Computed values

HSE06 predicts that a Se dopant on an O site in monoclinic ZrO2 (lowest-energy structure taken separately for each charge) (remark: not checked against measurements) has a lowest principal value of the force dipole tensor at defect charge q = 0 (positive when it dilates the crystal) of -1.8 eV, a second-largest principal component of the elastic dipole tensor for charge state 0 (positive if the defect expands the lattice) of 10.4 eV and a maximum eigenvalue of the elastic dipole tensor P_ij for q = 0 (positive = expansive) of 28.5 eV.
ωB97X-D3(BJ) predicts that gaseous Si(iPr)3⁺ (singlet, cation of: triisopropylsilicon) has a shortest center-to-ligand Si-C distance of 1.813 Å, a longest centre–ligand distance r_max(Si–C) of 1.844 Å, a smallest angle subtended at silicon by two bonded carbon atoms of 119 deg and a largest angle subtended at Si by two C atoms of 121 deg.
harmonic transition-state theory on optB88-vdW//rev-vdW-DF2 gives the reaction of adsorbed Al(CH3)3 with adsorbed TiI4 to give adsorbed Al(CH3)3I and adsorbed TiI3 on Al-terminated γ-TiAl(110) (remark: the same calculation in rev-vdW-DF2 missed its lab check on barriers; the saddle is only one stage's, and another may be higher; DFT didn't follow the whole path) a lg(k_rev/s⁻¹) at 300 °C, site-normalised, unit coverages of 3.1.
r2SCAN molecular dynamics predicts that one impact of a neutral 25 eV He atom on adsorbate-free W(100) (incident along the normal, on a line that passes 0.35 Å from W 1.5 Å below the top and 1.87 Å from W 3.1 Å below the top, slab at 0 K) (remark: one trajectory, not a mean) has a kinetic energy of the remaining atoms at the end of the simulation (94 fs) of 0.98 eV, a change in potential energy ΔU at the end of the trajectory, t = 94 fs of 1.49 eV and a dissipated energy E_diss from damping that mimics the surrounding solid (end of run, 94 fs) of 0.18 eV.
rev-vdW-DF2 gives SiCl3CH2CHCH2* → CH2CHCH2* + SiCl3* on Si-terminated NiSi2(111) (remark: not checked against measurements) a Δ_rE for separately adsorbed species of -0.39 eV.
LAK + Boltzmann transport with a constant relaxation time gives W3CoB3 in Cmcm (r2SCAN structure, axes a < b < c) (remark: the same calculation in r2SCAN missed its lab check on Hall coefficients for a constant mean free path; the mean Hall coefficient's sign depends on the scattering that is assumed) a low-field ordinary Hall constant at 295 K for a field applied along the a direction (positive if hole-like) of 5.17 ×10⁻¹⁰ m³/C, a normal Hall coefficient at 295 K (low field along b, negative for n-type conduction) of 0.206 ×10⁻¹⁰ m³/C, a 295 K low-field ordinary Hall coefficient (B along c, electrons negative, holes positive) of -7.31 ×10⁻¹⁰ m³/C and an ordinary R_H at 295 K (low-field limit, directional average, negative if electron-like) of -0.648 ×10⁻¹⁰ m³/C.
PBEsol ΔSCF on r2SCAN+rVV10 geometries predicts that a C atom (bonded to 2 H, N and C; C-N 1.45 Å, C-C 1.53 Å) of intact adsorbed Hf(NEtMe)4 on bare Ru(0001) slab (at a coverage of 0.63/nm²) (remark: its lab check passed, but had no case like this; the hole is probably overscreened in this small cell; a charge-transfer final state, so the main line may lie higher) has a C 1s binding energy (referenced to the Fermi level, calibrated to one measured line) of 286.06 eV.
r2SCAN gives a N dopant on an O site complexed with an O vacancy defect in indium gallium zinc oxide InGaZnO4 in P2/m, No. 10 (cation-ordered structure, O site coordinated by 2 Ga + 2 Zn (mean distance 1.99 Å) and O site coordinated by 2 Ga + 2 Zn (mean distance 1.99 Å), total magnetic moment 1 μB for q = +2 and 0 μB for q = +1, metastable configuration at q = +2) (remark: the pair isn't bound at some charges; one charge would lose its carrier to a band; such values missed their lab check) an effective vibrational quantum ħΩ at charge +2 along the generalized coordinate Q between charge states +2 and +1 of 25 meV, an energy released on relaxing charge state +1 from the equilibrium geometry of charge state +2 to its own of 0.68 eV, a Huang–Rhys factor S for relaxation in charge state +1 from the geometry of charge state +2 of 18, an effective vibrational quantum ħΩ at charge +1 along the generalized coordinate Q between charge states +2 and +1 of 30 meV and a PL band width W(0 K) for electron capture by the +2 state of 0.42 eV.
PBEsol gives S at the Σ5 (001) twist GB in fcc Cu (area per solute atom of 0.64 nm²) (remark: only its sign in r2SCAN was checked against measurements) a free-surface minus interface segregation energy per solute atom (Rice-Wang, negative = embrittling), with the solute at its as-cleaved surface site of -1.36 eV.
DLPNO-CCSD(T)/CBS//B3LYP-D4 plus ωB97M-V/SMD solvation with no outer waters and a literature proton hydration energy predicts that the reaction [BiCl(H2O)7]²⁺ ⇌ [BiCl(OH)(H2O)4]⁺ + 2 H2O + H⁺ in aqueous solution (remark: the same calculation in ωB97M-V/SMD missed its lab check; the method's mean absolute error on like measurements is 4.4 log units) has an ionisation constant pKa at 25 °C of -1.5.
r2SCAN+rVV10 gives polar orthorhombic (Pca21) Hf0.5Zr0.5O2 with Al on 12.5% of the cation sites, Ti on 6.25% of the cation sites and compensating vacancies on 3.12% of the O sites (stress-free, one quasi-random Hf13Zr13Al4Ti2O62 cell) (remark: a more distorted form of the stress-free polar phase is lower) an effective coordination number around Al of 4.9, a mean bond length of aluminum atoms of 1.867 Å, an effective coordination number around Hf of 6.1, a mean bond length of hafnium atoms of 2.098 Å, an effective coordination number around Zr of 6.5 and a mean bond length of zirconium atoms of 2.136 Å.
r2SCAN+rVV10 on rev-vdW-DF2 geometries predicts that an ordered monolayer of the silanetriol C6H7F9O3Si (O-H* + R-Si(OH)3 → O-Si(OH)2R* + H2O, R = 1H,1H,2H,2H-perfluorohexyl) on silanol-terminated alpha-quartz SiO2(0001) (9.7 OH nm⁻², all geminal) (3.25 × 10¹⁴ molecules/cm², 2 per cell) (remark: this kind of calculation missed its lab check; such changes were mostly too negative; the silanes aren't cross-linked) has a coating-induced work function change Δφ from the vacuum level shift under flat-band conditions of 1.05 eV.